First-principles data

When a pair made of Mg at the In position and an In vacancy in bixbyite In2O3 [Ia-3] (charge -1, spin 1/2, on the In site with 6 O at a mean 2.18 Å and the In site with 6 O at a mean 2.19 Å, about C1 symmetry, nucleus: O with 1 O at 1.31 Å and 1 In at 2.47 Å, with the most spin) is calculated with DD-PBE0 on HSE06 geometries, the a_iso(¹⁷O) is -47.3 MHz, the b(¹⁷O) in A∥ = a + 2b is -90.0 MHz and the N↑ − N↓ in the atom's Voronoi cell is 0.516 electrons.
We ran DFT-LDA on a stack of α-In2Se3-type Ga2Se3 (fourfold side down), α-In2Se3-type Ga2Se3 (fourfold side down) and α-In2Se3-type Ga2Se3 (fourfold side up) (bottom to top) in AbBcA BaAcB AcBbA stacking (bottom-up stacking notation, uppercase anions) (remark: not checked against measurements; rough, as the gap is nearly or fully closed; the LDA lacks long-range dispersion) and found that its interlayer binding energy per interface is 10.68 meV Å⁻².
When wurtzite GaN with B on 20.8% of the cation sites (stress-free, one quasi-random Ga38B10N48 cell, uniform polarization reversal through the layered hexagonal structure) is calculated with r2SCAN meta-GGA (remark: not checked against measurements), the transition-state energy for polarization switching, relative to the initial polar state is 391.5 meV per formula unit and the ΔE between final and initial polarization states, E_final − E_initial, with dopants kept on their original sites is 8.7 meV per formula unit.
We ran HSE06-D3(BJ)//r²SCAN+rVV10 on the reaction O-H* + SiMe3Cl → O-SiMe3* + HCl (first ligand exchange) on OH-terminated α-Al2O3(0001) with a bridging-OH coverage of 15.3 per nm² (1.37 nm² surface cell) (remark: not checked against measurements) and found that its E_ads before reaction (negative = bound) is -0.62 eV, its reaction energy from separated reactants to separated products is 0.20 eV and its energy of reaction from isolated reactants to isolated products, at the best site identified is 0.02 eV.
When an adlayer of CH3C on Si-terminated NiSi2(111) (1.15 nm² cell) is calculated with rev-vdW-DF2 (remark: lies above a mixture of thinner and denser layers in rev-vdW-DF2), the work function at a coverage of 1.7 per nm² is 4.44 eV, the mean atoms-in-molecules (Bader) net charge per adsorbate at 1.7 per square nanometre is -1.38 e, the work function at a coverage of 2.6 per nm² is 4.30 eV and the mean atoms-in-molecules (Bader) net charge per adsorbate at 2.6 per square nanometre is -1.39 e.
We ran RPBE + defect scattering theory on Pt at the Si position in NiSi [Pnma] (remark: not checked against measurements) and found that its average residual resistivity per at.% over crystal directions, dilute limit is 12.7 μΩ cm per at.%.
When the gas-phase reaction SiCl(CH3)3 + B(OH)(OSiH3)2 → Si(CH3)3(OB(OSiH3)2) + HCl (second reactant: a molecular model of boron's hydroxyl; surface modeled: silica) is calculated with r²SCAN-D4//ωB97X-D3(BJ) (remark: not checked against measurements), the ΔH of reaction at 298 K is -3.4 kJ/mol.
When Cd interstitial in a-SiO2 (charge state +1, averaged over the lowest-energy site in each cell) is calculated with r2SCAN meta-GGA (remark: a learned potential made the glass), the net Bader charge of Cd is 0.86 e and the total spin magnetic moment is 1 Bohr magnetons.
We ran HSE06 hybrid DFT on Li on Zn's site next to interstitial F in InGaZnO4 [P2/m] (with its cations ordered, in its lowest form at each charge) (remark: the pair may not be bound; not checked against measurements) and found that its defect relaxation volume in charge state -2 at EF = E_VBM is 5.4 Å³, its relaxation volume in charge state -2 with the Fermi level at the conduction band minimum is -1.9 Å³, its formation energy shift per percent of tensile biaxial (001) strain, q = -2, at EF = EV is -255 meV/% and its dE^f/dε under [100] uniaxial tension, charge state -2, EF = EV is -60 meV/%.
We ran rev-vdW-DF2 on the band of the torsion of OH bonded to Si (one mode per cell) at the reacting site after the step O-H* + Mo(NtBu)2(NMe2)2 → O-Mo(NtBu)2(NMe2)* + HNMe2 on α-cristobalite SiO2(101) with 4.9 single silanols per nm² (1.6 nm² cell) (remark: such values missed their lab check in r2SCAN+rVV10; the product may have lower forms) and found that its ν̃_harm is 845 cm^-1.
When a Cl atom (bonded to B, and to Ir of the surface; one of 2 alike) of intact adsorbed BCl3 on bare (111)-oriented iridium surface (0.98 nm⁻² coverage) is calculated with PBEsol ΔSCF on r²SCAN+rVV10 geometries (remark: not checked against measurements; at best metastable, as a reacted form is lower), the Cl 2p3/2 XPS chemical shift referenced to Cl bonded to B in the free BCl3 molecule after addition of the adsorbate-free surface's work function is -2.48 eV.
We ran r²SCAN+rVV10//rev-vdW-DF2 on NO adsorbed on Al-terminated θ-CuAl2(001) (surface cell area 1.46 nm²) (remark: not checked against measurements; the surface itself rearranges; lies above a mixture of thinner and denser layers in rev-vdW-DF2) and found that its E_ads per adsorbate at 4.1 nm⁻² (average, negative = bound) is -3.88 eV.
We ran DFT-LDA on Y-substituted polar orthorhombic Hf0.5Zr0.5O2 with Y on 6.25% of cation sites and 1.56% of the O sites vacant to compensate it (film orientation (111), +2% biaxial strain, single quasi-random Hf15Zr15Y2O63 supercell, lowest unconstrained path located for switching 32 formula units) (remark: not checked against measurements) and found that its transition-state energy for polarization switching, relative to the initial polar state is 16.6 meV per formula unit.
We ran optB88-vdW//r²SCAN+rVV10 on an inhibitor layer of hexafluoroacetylacetone (enol) (bound by Hhfac → C5HO2F6* + ½ H2) on Cu (111), bare (1.48 nm² supercell) (remark: r2SCAN+rVV10 missed its lab check on layers' densities and losses) and found that its saturation coverage θ_sat (filled until no sites remain or further molecules gain over 0.5 eV less than the first) is 2.7 molecules per nm².
When a free-standing 1.84 nm diameter [110] nanowire of IrAl [Pm-3m] (84 atoms per repeat, as Al42Ir42, 300 K, current along the wire) is calculated with RPBE on rescaled r²SCAN geometries (remark: not checked against measurements; the k-mesh may miscount a channel), the ballistic conductance at -0.2 eV relative to the Fermi level is 11.7 G₀, the ballistic conductance at -0.1 eV relative to the Fermi level is 12.4 G₀, the ballistic conductance at +0.1 eV relative to the Fermi level is 12.3 G₀ and the ballistic conductance at +0.2 eV relative to the Fermi level is 13.8 G₀.
We ran r2SCAN meta-GGA on a Zn atom (bonded to 4 O at 1.89 to 2.09 Å) in amorphous In-Ga-Zn-O (In:Ga:Zn = 4:1:1) (quenched, defect-free, sample ID 4) (remark: such values missed their lab check; a learned potential made the glass; the sign means little, as η is near 1) and found that its ⁶⁷Zn NMR quadrupolar coupling parameter C_Q is -22.5 MHz and its electric field gradient asymmetry parameter is 0.96.
We ran CCSD(T)//ωB97X-D3(BJ) on the gas-phase dissociative ionization e⁻ + nPrCOOH → CH2C(O)OH + C2H5⁺ + 2 e⁻ (parent molecule: butyric acid) and found that its thermodynamic energy threshold E_thr at 0 K is 11.73 eV.
When ZrIn3 [I4/mmm] is calculated with r2SCAN meta-GGA, the unit-cell edge length a is 4.324 angstrom and the lattice parameter c is 19.076 angstrom.
We ran HSE06 hybrid DFT on interstitial Al in zinc-blende ZnSe [F-43m] (remark: the guest may have taken a host atom's site; this charge state isn't settled) and found that its shortest Al–Zn bond length, q = +1 is 2.40 angstrom.
When BaGa2H2 [P-3m1] (r2SCAN structure) is calculated with r²SCAN + Boltzmann transport with a constant relaxation time (remark: this method missed its lab check on Hall coefficients for a constant mean free path; its Fermi surface is small, so slight doping could change this greatly; the mean Hall coefficient's sign depends on the scattering that is assumed), the low-field ordinary Hall constant at 295 K for a field applied along the a direction (positive if hole-like) is -78.2 ×10⁻¹⁰ m³/C, the initial slope dρ_H/dB of the ordinary Hall resistivity at 295 K for B ∥ c (negative if electron-like) is 476 ×10⁻¹⁰ m³/C and the ordinary Hall coefficient R0 in the weak-field limit at 295 K, averaged over directions (negative for electron-like carriers) is 107 ×10⁻¹⁰ m³/C.
When antipolar o-Hf0.5Zr0.5O2 (Pbca) containing 12.5% Gd and 6.25% Ge on a cation basis plus compensating V_O on 3.12% of the O sublattice (zero stress, one Hf13Zr13Gd4Ge2O62 special quasirandom structure (SQS)) is calculated with r²SCAN+rVV10 (remark: not checked against measurements), the min(apc, bpc, cpc) is 5.052 angstrom, the middle pseudocubic lattice parameter is 5.119 angstrom and the longest pseudocubic lattice parameter is 5.249 angstrom.
When SiBr2CH3 adsorbate on the silicon-terminated (112) face of tetragonal-phase WSi2 is calculated with RPBE//rev-vdW-DF2 (remark: the same calculation in rev-vdW-DF2 missed its lab check; some starts fell apart, so it may be short-lived), the energy of formation from CH4(g), SiH4(g), HBr(g) and H2(g) is -1.68 eV.
When tetrakis(dimethylamido)hafnium adsorbed on a full inhibitor layer of butanethiol (bound by BuSH → C4H9S* + ½ H2; 5.7 per nm²) on Ru (0001), bare (1.57 nm² supercell) is calculated with rev-vdW-DF2//r²SCAN+rVV10 (remark: not checked against measurements), the ΔE_ads for the molecularly adsorbed state (negative = stable) is -0.49 eV.
When gaseous MoCp(CO)3 (name: tricarbonyl(cyclopentadienyl)molybdenum) is calculated with ωB97X-D3(BJ), the shortest central atom–ligand distance d(Mo–C) is 1.971 angstrom, the largest Mo–C separation between centre and ligand is 2.369 angstrom, the minimum C-Mo-C angle is 84 °, the largest angle subtended at Mo by two C atoms is 99 °, the min ∠(C–Mo–Cp) is 119 ° and the widest angle at molybdenum between carbon and a cyclopentadienyl ring centroid is 128 °.